Relaxed structures from a DFT study of these cases:
- an S vacancy with added 2 H near the interface of amorphous Al2O3 on monolayer MoS2
- an S vacancy near the interface of amorphous Al2O3 on monolayer MoS2

They can include metastable forms and reference structures, such as a clean host or a free molecule. Learned potentials proposed many of the starting structures, and made any amorphous part.

A periodic cell (Al60H10Mo16O94S31, charge -1, net moment 1 μB), relaxed in r2SCAN+rVV10:
211
Lattice="12.6898 0 0 0 10.9897 0 0 0 19.6064" pbc="T T T"
S 3.558 1.762 1.53
S 6.725 1.787 1.529
S 9.897 1.775 1.538
S 1.951 4.458 1.489
S 5.132 4.516 1.508
S 8.297 4.522 1.527
S 11.477 4.512 1.513
S 3.555 7.247 1.495
S 0.332 7.291 1.458
S 6.746 7.28 1.498
S 9.874 7.282 1.515
S 1.989 9.994 1.527
S 5.179 10.036 1.49
S 8.329 10.033 1.518
S 11.457 10.015 1.549
S 0.354 1.753 1.598
Mo 1.899 6.315 2.998
Mo 5.162 6.386 3.032
Mo 11.474 6.362 3.048
Mo 3.639 9.078 3.022
Mo 1.979 0.834 3.086
Mo 11.47 0.843 3.113
Mo 5.148 0.854 3.08
Mo 8.307 0.865 3.087
Mo 0.373 3.604 3.095
Mo 3.539 3.607 3.076
Mo 6.707 3.617 3.086
Mo 9.892 3.617 3.082
Mo 8.304 6.358 3.075
Mo 0.371 9.07 3.067
Mo 6.749 9.116 3.063
Mo 9.89 9.104 3.095
H 4.271 7.69 4.053
H 2.872 6.865 4.26
S 3.559 1.764 4.625
S 6.715 1.784 4.649
S 9.887 1.79 4.643
S 1.964 4.549 4.619
S 8.3 4.528 4.641
S 5.101 4.583 4.624
S 11.478 4.554 4.615
S 0.392 7.245 4.606
S 6.708 7.281 4.633
S 9.899 7.265 4.631
S 2.02 9.917 4.575
S 5.152 9.996 4.633
S 8.309 10.023 4.649
S 0.389 1.76 4.657
S 11.495 9.993 4.652
H 2.008 10.66 6.549
H 8.322 6.974 6.766
H 9.002 1.84 7.013
H 3.181 2.322 7.296
O 11.36 3.505 7.326
O 2.214 2.633 7.356
O 2.261 10.906 7.457
O 11.634 6.574 7.697
O 8.504 6.887 7.715
O 10.524 9.142 7.671
O 12.32 0.636 7.827
O 9.42 1.605 7.848
O 4.697 2.04 7.781
O 0.732 8.89 7.859
O 6.638 4.55 8.014
Al 11.201 2.014 8.141
O 3.849 4.79 8.09
Al 11.988 4.88 8.114
O 1.057 5.337 8.056
Al 1.309 1.31 8.222
Al 10.212 7.543 8.188
Al 11.978 9.868 8.213
Al 0.748 7.136 8.285
O 2.72 7.57 8.297
Al 5.241 3.603 8.394
Al 2.199 4.064 8.45
Al 2.497 9.372 8.45
O 4.546 9.893 8.416
Al 7.114 6.068 8.606
O 5.611 7.133 8.571
Al 5.149 0.61 8.679
Al 3.953 6.416 8.751
O 6.818 1.069 9.12
O 0.469 2.755 9.222
Al 5.527 8.73 9.35
Al 8.537 1.396 9.398
O 2.329 1.099 9.662
O 10.822 1.926 9.905
O 11.561 4.821 9.854
O 10.091 7.211 9.899
O 0.23 7.303 10
O 12.004 9.897 10.005
O 2.624 3.761 10.136
O 9.346 0.026 10.172
O 5.254 3.398 10.197
O 6.888 9.339 10.236
O 2.15 9.644 10.223
O 7.579 6.183 10.317
O 4.843 0.551 10.492
O 3.701 6.157 10.51
Al 1.613 2.397 10.644
O 8.007 2.563 10.639
Al 11.78 3.248 10.655
Al 11.183 0.279 10.805
Al 11.523 6.392 10.751
Al 3.113 0.142 10.938
Al 6.188 1.921 10.863
O 4.647 8.568 10.865
Al 0.564 8.843 10.899
Al 3.987 4.445 11.103
Al 8.221 10.09 11.098
Al 8.923 7.132 11.319
O 0.095 0.941 11.389
Al 3.416 7.564 11.61
Al 5.618 9.938 11.741
O 0.492 3.251 11.835
Al 6.819 5.597 11.793
O 9.158 8.821 11.854
O 7.039 0.174 11.994
O 10.558 3.513 12.024
O 2.591 1.661 12.133
Al 8.834 3.119 12.063
O 10.231 6.213 12.103
O 1.758 7.935 12.126
O 5.293 4.965 12.315
O 12.568 5.702 12.257
O 12.05 8.414 12.323
O 3.895 10.333 12.402
O 10.618 10.823 12.505
O 5.845 2.28 12.632
O 2.876 4.357 12.621
O 7.696 4.306 12.677
O 7.732 6.787 12.74
Al 0.738 1.545 12.903
Al 10.548 9.106 13.032
Al 1.013 4.431 13.096
Al 10.948 4.922 13.089
Al 0.478 7.166 13.137
O 8.809 1.799 13.202
O 6.205 9.016 13.18
O 4.021 7.137 13.265
Al 7.069 1.245 13.621
Al 3.206 2.703 13.631
Al 10.308 1.05 13.712
Al 6.047 3.813 13.732
O 1.401 0.025 13.769
Al 3.138 10.799 13.857
Al 3.447 5.579 13.975
O 11.99 1.552 14.084
O 1.47 2.848 14.14
Al 8.113 5.712 14.097
O 1.591 5.864 14.136
Al 4.919 8.365 14.164
O 12.187 4.348 14.315
O 9.636 4.775 14.306
O 4.294 3.895 14.538
O 9.469 8.627 14.474
O 3.753 1.264 14.629
O 12.141 7.152 14.679
O 6.861 2.604 14.828
O 6.562 5.248 14.792
Al 7.495 9.136 14.756
O 6.955 10.896 14.803
O 3.67 9.477 14.919
O 11.695 9.753 14.925
Al 0.266 10.93 15.094
O 9.768 0.437 15.222
Al 12.579 2.819 15.387
O 6.042 8.241 15.499
Al 0.052 5.634 15.671
O 3.75 5.999 15.711
O 8.457 6.55 15.72
Al 10.102 7.136 15.786
Al 9.888 4.345 16.041
Al 12.548 8.363 16.009
Al 10.048 9.805 16.032
O 1.172 9.588 16.134
O 10.795 2.821 16.236
O 0.508 1.276 16.255
Al 4.098 1.404 16.377
Al 4.282 4.411 16.417
O 10.998 5.674 16.391
O 8.261 9.614 16.427
O 0.656 4.106 16.505
Al 2.893 9.521 16.501
Al 6.989 2.746 16.596
Al 7.058 5.489 16.577
Al 7.08 0.011 16.652
Al 9.845 1.396 16.695
O 0.987 6.961 16.658
O 3.309 2.92 16.776
O 8.31 4.121 16.78
O 10.902 8.343 16.781
O 5.741 1.295 16.883
O 5.858 4.082 17.03
Al 2.7 6.637 17.009
O 3.017 0.181 17.187
O 8.155 1.439 17.15
Al 5.586 8.075 17.192
O 3.655 8.152 17.328
O 10.575 10.984 17.482
Al 1.969 3.743 17.59
Al 1.375 0.772 17.681
O 6.31 6.633 17.671
O 5.97 9.776 17.7
O 2.936 5.15 17.9
H 11.345 10.829 18.065
H 5.504 10.19 18.437
O 1.522 2.336 18.578
O 0.338 10.735 18.581
H 0.611 10.212 19.339
H 0.992 2.334 19.404

A periodic cell (Al60H10Mo16O94S31, charge +2), relaxed in HSE06+D3(BJ):
211
Lattice="12.6898 0 0 0 10.9897 0 0 0 19.6064" pbc="T T T"
S 3.536 7.125 1.416
S 3.537 1.641 1.486
S 6.7 1.633 1.487
S 9.876 1.626 1.502
S 1.917 4.406 1.492
S 5.131 4.402 1.451
S 8.29 4.372 1.491
S 11.468 4.374 1.498
S 0.373 7.104 1.453
S 6.694 7.096 1.459
S 9.87 7.122 1.49
S 1.991 9.871 1.475
S 5.09 9.87 1.466
S 8.286 9.866 1.486
S 11.445 9.871 1.5
S 0.337 1.65 1.562
Mo 1.96 0.715 3.027
Mo 5.115 0.711 3.023
Mo 8.278 0.71 3.029
Mo 3.536 3.503 3.002
Mo 6.693 3.471 3.027
Mo 9.877 3.466 3.037
Mo 1.98 6.242 2.983
Mo 5.088 6.224 2.979
Mo 8.278 6.202 3.027
Mo 11.474 6.213 3.021
Mo 0.38 8.942 2.994
Mo 3.541 8.91 2.991
Mo 6.677 8.936 3.002
Mo 9.871 8.95 3.036
Mo 11.454 0.704 3.052
Mo 0.358 3.49 3.068
H 3.533 7.126 3.97
S 3.544 1.655 4.54
S 5.092 4.427 4.542
S 0.41 7.135 4.536
S 6.648 7.122 4.542
S 1.967 9.82 4.516
S 5.095 9.83 4.542
S 0.367 1.626 4.582
S 6.693 1.63 4.564
S 9.863 1.626 4.571
S 8.283 4.375 4.573
S 11.451 4.408 4.572
S 1.984 4.45 4.55
S 9.877 7.121 4.561
S 11.481 9.846 4.563
S 8.264 9.857 4.559
H 2.006 2.923 6.404
H 1.931 10.608 6.599
H 8.385 6.939 6.785
H 9.128 2.241 7.183
O 2.225 2.673 7.304
O 11.439 3.547 7.33
H 3.903 2.064 7.407
O 2.314 10.913 7.43
O 11.669 6.62 7.689
O 8.541 6.901 7.734
O 10.576 9.171 7.655
O 12.378 0.669 7.844
O 4.794 2.02 7.8
O 9.503 1.754 7.918
O 0.777 8.927 7.855
O 6.657 4.588 8.031
O 3.841 4.772 8.146
Al 12.014 4.94 8.13
O 1.087 5.372 8.066
Al 1.362 1.301 8.237
Al 11.32 2.088 8.219
Al 10.253 7.587 8.211
Al 12.014 9.895 8.235
Al 0.784 7.176 8.309
O 2.746 7.59 8.31
O 4.595 9.89 8.443
Al 5.272 3.684 8.485
Al 2.53 9.386 8.483
Al 2.141 4.059 8.56
Al 7.147 6.102 8.645
O 5.62 7.131 8.609
Al 5.239 0.54 8.78
Al 3.952 6.42 8.793
O 6.849 1.144 9.107
O 0.596 2.798 9.162
Al 8.565 1.454 9.419
Al 5.551 8.715 9.409
O 2.443 1.151 9.628
O 11.591 4.879 9.859
O 10.122 7.264 9.911
O 10.979 1.977 9.982
O 0.258 7.35 10.003
O 12.054 9.939 10.01
O 9.392 0.103 10.172
O 5.258 3.378 10.223
O 2.644 3.76 10.205
O 6.905 9.402 10.242
O 2.183 9.696 10.231
O 7.616 6.236 10.34
O 4.892 0.556 10.533
O 3.701 6.175 10.542
Al 1.615 2.369 10.671
O 8.039 2.614 10.658
Al 11.291 0.329 10.829
Al 11.761 3.373 10.75
Al 11.549 6.463 10.772
Al 6.242 1.942 10.916
O 4.676 8.578 10.918
Al 0.608 8.879 10.917
Al 3.142 0.173 10.968
Al 8.263 10.151 11.092
Al 4.002 4.471 11.15
Al 8.96 7.2 11.346
O 0.273 0.93 11.371
Al 3.446 7.569 11.664
O 0.498 3.266 11.84
Al 6.862 5.662 11.819
Al 5.65 9.984 11.765
O 9.195 8.892 11.859
O 7.074 0.234 11.983
O 2.645 1.693 12.147
Al 8.846 3.17 12.096
O 10.55 3.605 12.058
O 10.268 6.29 12.116
O 1.786 7.962 12.132
O 12.589 5.728 12.244
O 5.343 4.997 12.287
O 12.08 8.447 12.306
O 3.924 10.373 12.429
O 10.699 10.881 12.494
O 5.9 2.32 12.652
O 2.891 4.41 12.66
O 7.724 4.363 12.707
O 7.767 6.844 12.762
Al 0.792 1.565 12.928
Al 10.598 9.163 13.045
Al 1.017 4.46 13.102
Al 10.963 5.01 13.117
Al 0.487 7.195 13.125
O 8.849 1.836 13.21
O 6.23 9.069 13.195
O 4.032 7.156 13.339
Al 7.113 1.294 13.639
Al 3.228 2.742 13.629
Al 10.349 1.088 13.707
Al 6.112 3.859 13.706
O 1.441 0.068 13.809
Al 3.175 10.864 13.882
Al 3.396 5.625 14.035
O 12.028 1.587 14.073
O 1.496 2.889 14.133
Al 8.127 5.781 14.131
O 1.573 5.915 14.136
Al 4.933 8.435 14.17
O 12.201 4.387 14.305
O 9.661 4.871 14.327
O 4.364 3.92 14.486
O 9.49 8.693 14.473
O 12.112 7.181 14.649
O 3.768 1.333 14.662
O 6.91 2.663 14.834
O 6.574 5.295 14.823
Al 7.513 9.184 14.761
O 6.98 10.945 14.801
O 3.67 9.525 14.932
O 11.745 9.777 14.872
Al 0.268 0.005 15.096
O 9.816 0.465 15.211
Al 12.605 2.873 15.38
O 6.053 8.28 15.495
Al 0.079 5.684 15.658
O 8.486 6.619 15.737
O 3.652 5.882 15.831
Al 10.151 7.17 15.763
Al 9.937 4.398 16.043
Al 12.561 8.412 15.961
Al 10.05 9.834 16.015
O 10.822 2.863 16.216
Al 4.47 4.364 16.243
O 1.144 9.687 16.247
O 0.511 1.334 16.253
Al 4.115 1.477 16.409
O 11.039 5.721 16.406
O 8.272 9.668 16.429
O 0.7 4.155 16.465
Al 2.892 9.561 16.506
Al 7.099 0.066 16.638
Al 7.06 2.8 16.595
Al 7.124 5.557 16.608
O 0.992 7.052 16.598
Al 9.876 1.441 16.667
O 3.396 3.056 16.826
O 8.37 4.181 16.795
O 10.93 8.398 16.759
O 5.767 1.355 16.889
O 8.192 1.483 17.14
O 5.944 4.13 17.069
Al 2.653 6.649 17.113
O 3.04 0.237 17.194
Al 5.597 8.12 17.18
O 3.656 8.178 17.32
O 10.599 0.05 17.477
Al 1.997 3.862 17.594
Al 1.384 0.808 17.658
O 6.345 6.699 17.688
O 5.981 9.828 17.69
H 11.354 10.943 18.072
O 2.6 5.335 18.226
H 5.397 10.299 18.286
O 1.546 2.393 18.541
H 0.455 9.914 18.702
O 0.432 10.867 18.764
H 0.945 2.423 19.298

A periodic cell (Al60H10Mo16O94S31, charge +2), relaxed in HSE06+D3(BJ):
211
Lattice="12.6898 0 0 0 10.9897 0 0 0 19.6064" pbc="T T T"
S 3.806 7.032 1.547
S 10.132 1.548 1.628
S 3.801 1.567 1.615
S 6.963 1.556 1.628
S 2.198 4.317 1.628
S 5.399 4.314 1.602
S 8.552 4.288 1.633
S 11.728 4.292 1.625
S 0.634 7.016 1.579
S 6.959 7.01 1.597
S 10.127 7.037 1.62
S 2.244 9.798 1.579
S 5.36 9.799 1.588
S 8.546 9.787 1.617
S 11.698 9.784 1.622
S 0.607 1.574 1.674
Mo 2.222 0.635 3.146
Mo 3.802 3.415 3.15
Mo 5.353 6.139 3.12
Mo 11.736 6.131 3.146
Mo 2.24 6.158 3.115
Mo 3.803 8.834 3.096
Mo 0.642 8.859 3.105
Mo 6.939 8.858 3.13
Mo 5.371 0.632 3.156
Mo 8.542 0.628 3.163
Mo 11.72 0.624 3.162
Mo 0.625 3.409 3.188
Mo 6.959 3.387 3.173
Mo 10.144 3.382 3.169
Mo 8.544 6.119 3.165
Mo 10.13 8.867 3.163
H 3.799 7.058 4.093
S 2.234 9.729 4.62
S 0.626 1.545 4.696
S 6.953 1.543 4.705
S 10.14 1.538 4.696
S 3.791 1.565 4.682
S 5.356 4.344 4.689
S 8.555 4.29 4.715
S 11.726 4.326 4.694
S 2.242 4.37 4.685
S 6.912 7.046 4.672
S 10.143 7.042 4.691
S 0.671 7.057 4.66
S 5.348 9.746 4.664
S 8.527 9.775 4.691
S 11.749 9.768 4.678
H 1.763 10.598 6.623
H 8.253 7.041 6.785
H 9.067 2.371 7.237
H 3.183 2.345 7.322
O 2.212 2.646 7.336
O 11.303 3.555 7.34
O 2.202 10.908 7.419
O 10.508 9.159 7.621
O 11.608 6.606 7.677
O 8.463 6.919 7.716
O 12.295 0.666 7.816
O 4.672 2.062 7.761
O 0.701 8.916 7.834
O 9.411 1.753 7.884
O 6.58 4.589 7.989
O 1.024 5.36 8.037
O 3.794 4.806 8.102
Al 11.957 4.923 8.122
Al 1.295 1.329 8.204
Al 11.245 2.08 8.214
Al 10.187 7.575 8.178
Al 11.944 9.894 8.202
Al 0.725 7.166 8.284
O 2.678 7.594 8.284
Al 5.194 3.628 8.398
O 4.481 9.923 8.412
Al 2.138 4.065 8.463
Al 2.47 9.395 8.455
Al 7.061 6.099 8.604
O 5.553 7.158 8.573
Al 5.102 0.639 8.691
Al 3.895 6.433 8.761
O 6.767 1.117 9.124
O 0.442 2.779 9.157
Al 8.486 1.446 9.388
Al 5.455 8.753 9.354
O 2.31 1.121 9.641
O 11.526 4.875 9.851
O 10.051 7.248 9.879
O 10.859 1.96 9.971
O 0.195 7.341 9.984
O 11.97 9.929 9.982
O 9.315 0.081 10.131
O 2.554 3.766 10.148
O 5.195 3.41 10.184
O 6.815 9.394 10.209
O 2.112 9.67 10.215
O 7.542 6.216 10.305
O 4.802 0.559 10.495
O 3.634 6.183 10.514
Al 1.534 2.383 10.627
O 7.971 2.616 10.625
Al 11.702 3.343 10.698
Al 11.48 6.457 10.739
Al 11.192 0.315 10.799
Al 6.159 1.948 10.839
Al 3.07 0.157 10.93
O 4.596 8.588 10.88
Al 0.532 8.881 10.877
Al 8.169 10.143 11.034
Al 3.929 4.468 11.081
Al 8.871 7.168 11.291
O 0.145 0.919 11.375
Al 3.366 7.582 11.621
Al 5.579 9.993 11.709
O 0.425 3.259 11.821
Al 6.775 5.646 11.773
O 9.082 8.864 11.798
O 7.012 0.216 11.961
O 10.486 3.6 12.024
O 2.555 1.687 12.133
Al 8.783 3.161 12.056
O 10.195 6.302 12.095
O 1.712 7.968 12.119
O 12.517 5.734 12.234
O 5.258 4.994 12.264
O 11.997 8.447 12.273
O 3.855 10.368 12.406
O 10.599 10.846 12.475
O 5.835 2.306 12.597
O 2.806 4.408 12.611
O 7.646 4.352 12.678
O 7.679 6.823 12.73
Al 0.714 1.56 12.896
Al 10.472 9.115 12.937
Al 0.944 4.463 13.062
Al 10.887 5.003 13.073
Al 0.413 7.213 13.094
O 8.787 1.836 13.184
O 6.165 9.07 13.152
O 3.953 7.16 13.315
Al 7.046 1.281 13.58
Al 3.142 2.733 13.576
Al 6.045 3.833 13.632
Al 10.278 1.067 13.678
O 1.37 0.07 13.805
Al 3.103 10.873 13.847
Al 3.329 5.609 13.965
O 11.961 1.573 14.071
O 1.42 2.895 14.116
Al 8.036 5.756 14.094
O 1.51 5.905 14.125
Al 4.862 8.45 14.118
O 12.127 4.393 14.283
O 9.584 4.863 14.287
O 4.295 3.905 14.41
O 9.455 8.669 14.426
O 3.695 1.341 14.638
O 12.089 7.224 14.634
Al 7.44 9.185 14.699
O 6.825 2.653 14.794
O 6.475 5.269 14.815
O 6.918 10.944 14.761
O 3.608 9.536 14.907
O 11.695 9.815 14.953
Al 0.205 0.047 15.095
O 9.748 0.473 15.195
Al 12.54 2.883 15.343
O 5.984 8.279 15.448
Al 0.013 5.707 15.593
O 8.405 6.608 15.7
Al 10.066 7.184 15.722
O 3.569 5.82 15.816
Al 9.887 4.4 15.995
Al 12.489 8.448 15.965
Al 10.009 9.838 15.982
Al 4.513 4.349 16.119
O 10.78 2.873 16.197
O 0.484 1.369 16.258
O 10.978 5.735 16.345
O 1.104 9.711 16.292
Al 4.078 1.476 16.373
O 0.66 4.189 16.436
O 8.218 9.652 16.37
Al 2.857 9.592 16.485
Al 7.059 0.062 16.591
Al 9.829 1.45 16.645
Al 7.018 2.788 16.554
Al 7.081 5.546 16.59
O 0.934 7.053 16.593
O 10.849 8.384 16.749
O 3.396 3.09 16.788
O 8.324 4.171 16.751
O 5.724 1.348 16.854
Al 2.602 6.717 16.978
O 8.144 1.478 17.108
O 5.908 4.114 17.066
Al 5.577 8.127 17.139
O 3.011 0.252 17.181
O 3.607 8.175 17.276
O 10.552 0.059 17.453
Al 1.938 3.755 17.49
Al 1.33 0.752 17.648
O 6.265 6.681 17.653
O 5.938 9.825 17.655
H 11.249 10.934 18.107
O 2.479 5.348 18.201
H 5.4 10.287 18.299
O 1.542 2.365 18.522
H 0.415 9.913 18.798
O 0.424 10.867 18.821
H 2.861 5.391 19.084
H 1.075 2.369 19.37

A periodic cell (Al60H10Mo16O94S31, charge +1, net moment 1 μB), relaxed in HSE06+D3(BJ):
211
Lattice="12.6898 0 0 0 10.9897 0 0 0 19.6064" pbc="T T T"
S 3.59 1.689 1.531
S 6.747 1.702 1.532
S 9.923 1.69 1.541
S 1.974 4.401 1.5
S 8.33 4.438 1.531
S 11.511 4.43 1.523
S 5.17 4.461 1.511
S 0.373 7.199 1.458
S 3.573 7.174 1.455
S 6.742 7.167 1.5
S 9.901 7.192 1.521
S 2.034 9.917 1.529
S 5.156 9.933 1.501
S 8.34 9.939 1.522
S 11.486 9.935 1.544
S 0.388 1.688 1.597
Mo 1.966 6.261 2.946
Mo 5.146 6.325 3.029
Mo 11.508 6.278 3.036
Mo 0.413 9.006 3.04
Mo 3.641 8.959 3.029
Mo 6.742 9.009 3.042
Mo 2.013 0.763 3.068
Mo 5.169 0.765 3.066
Mo 8.328 0.777 3.069
Mo 11.499 0.763 3.091
Mo 0.405 3.534 3.087
Mo 3.587 3.543 3.051
Mo 6.741 3.539 3.071
Mo 9.922 3.531 3.07
Mo 8.322 6.27 3.065
Mo 9.915 9.015 3.074
H 3.869 7.353 4.043
S 2.033 9.857 4.546
S 0.417 1.682 4.615
S 3.594 1.698 4.584
S 6.742 1.697 4.606
S 9.911 1.698 4.606
S 8.332 4.443 4.61
S 2.02 4.508 4.574
S 5.136 4.504 4.581
S 11.507 4.475 4.587
S 0.454 7.175 4.554
S 6.712 7.201 4.593
S 9.926 7.181 4.594
S 5.168 9.891 4.596
S 8.32 9.927 4.601
S 11.522 9.91 4.604
H 1.967 2.924 6.41
H 2.001 10.643 6.569
H 8.346 6.971 6.776
H 9.053 1.99 7.071
O 2.18 2.673 7.314
O 11.418 3.523 7.33
H 3.89 2.046 7.384
O 2.293 10.915 7.449
O 11.648 6.603 7.69
O 8.516 6.901 7.722
O 10.549 9.161 7.668
O 12.349 0.658 7.842
O 4.77 2.011 7.8
O 9.457 1.682 7.883
O 0.752 8.913 7.858
O 6.639 4.576 8.033
O 3.823 4.765 8.14
Al 11.992 4.919 8.116
O 1.064 5.36 8.067
Al 1.326 1.3 8.24
Al 11.247 2.049 8.169
Al 10.229 7.571 8.198
Al 11.993 9.883 8.226
Al 0.755 7.16 8.296
O 2.724 7.58 8.309
O 4.582 9.879 8.432
Al 5.251 3.675 8.472
Al 2.494 9.374 8.47
Al 2.127 4.058 8.554
Al 7.13 6.094 8.628
O 5.601 7.121 8.599
Al 5.22 0.527 8.764
Al 3.934 6.413 8.781
O 6.83 1.124 9.1
O 0.567 2.798 9.197
Al 8.549 1.429 9.409
Al 5.532 8.704 9.394
O 2.411 1.142 9.631
O 11.575 4.855 9.848
O 10.921 1.955 9.935
O 10.105 7.241 9.901
O 0.238 7.333 9.998
O 12.035 9.927 10.006
O 9.367 0.075 10.17
O 5.245 3.368 10.213
O 2.64 3.753 10.196
O 6.885 9.383 10.237
O 2.16 9.686 10.225
O 7.6 6.224 10.326
O 4.872 0.545 10.519
O 3.69 6.164 10.533
O 8.024 2.593 10.642
Al 1.614 2.371 10.672
Al 11.778 3.322 10.697
Al 11.253 0.315 10.812
Al 11.533 6.43 10.756
Al 6.226 1.929 10.9
O 4.653 8.569 10.903
Al 0.583 8.861 10.907
Al 3.124 0.159 10.954
Al 3.995 4.462 11.141
Al 8.242 10.125 11.091
Al 8.95 7.177 11.333
O 0.215 0.946 11.362
Al 3.427 7.558 11.651
O 0.494 3.262 11.836
Al 6.852 5.641 11.803
Al 5.63 9.969 11.752
O 9.183 8.869 11.852
O 7.055 0.215 11.974
O 10.556 3.563 12.026
O 2.626 1.678 12.139
Al 8.845 3.149 12.072
O 10.252 6.254 12.1
O 1.768 7.948 12.122
O 12.575 5.714 12.236
O 5.333 4.984 12.278
O 12.064 8.435 12.304
O 3.907 10.362 12.416
O 10.674 10.866 12.484
O 5.883 2.304 12.637
O 7.716 4.34 12.681
O 2.882 4.395 12.651
O 7.758 6.822 12.747
Al 0.764 1.56 12.916
Al 10.584 9.152 13.043
Al 1.006 4.449 13.096
Al 10.956 4.969 13.091
Al 0.469 7.18 13.117
O 8.835 1.819 13.191
O 6.215 9.05 13.176
O 4.019 7.144 13.322
Al 7.1 1.276 13.624
Al 3.213 2.727 13.624
Al 10.333 1.075 13.698
Al 6.099 3.84 13.695
O 1.419 0.055 13.782
Al 3.153 10.85 13.867
Al 3.389 5.612 14.021
O 12.01 1.576 14.065
O 1.483 2.874 14.126
Al 8.126 5.75 14.107
O 1.563 5.902 14.123
Al 4.921 8.422 14.157
O 12.191 4.368 14.295
O 9.651 4.824 14.302
O 4.351 3.903 14.479
O 9.47 8.678 14.46
O 12.097 7.164 14.643
O 3.749 1.314 14.652
O 6.898 2.642 14.817
O 6.571 5.275 14.797
Al 7.504 9.167 14.75
O 6.965 10.926 14.786
O 3.662 9.515 14.915
O 11.722 9.762 14.86
Al 0.261 10.966 15.085
O 9.794 0.45 15.198
Al 12.593 2.852 15.376
O 6.041 8.268 15.481
Al 0.062 5.662 15.652
O 8.483 6.589 15.71
Al 10.143 7.149 15.747
O 3.646 5.876 15.807
Al 9.922 4.372 16.026
Al 12.548 8.392 15.958
Al 10.037 9.818 16.007
O 0.503 1.31 16.238
O 10.808 2.84 16.208
Al 4.437 4.35 16.245
O 1.144 9.652 16.189
Al 4.095 1.455 16.402
O 11.022 5.696 16.388
O 8.257 9.65 16.415
O 0.685 4.134 16.459
Al 2.882 9.544 16.49
Al 7.081 0.045 16.628
Al 7.041 2.777 16.579
Al 7.109 5.53 16.584
O 0.976 7.025 16.591
Al 9.863 1.416 16.663
O 10.914 8.376 16.743
O 3.371 3.031 16.808
O 8.352 4.156 16.772
O 5.751 1.336 16.868
O 5.926 4.109 17.041
O 8.176 1.461 17.126
Al 2.643 6.633 17.096
O 3.015 0.217 17.182
Al 5.583 8.098 17.168
O 3.644 8.159 17.297
O 10.589 0.02 17.456
Al 1.979 3.838 17.597
Al 1.364 0.797 17.659
O 6.333 6.673 17.655
O 5.963 9.804 17.673
H 11.354 10.887 18.041
O 2.621 5.307 18.187
H 5.455 10.238 18.362
O 1.531 2.373 18.532
O 0.36 10.855 18.699
H 0.551 9.962 18.973
H 1.018 2.38 19.355
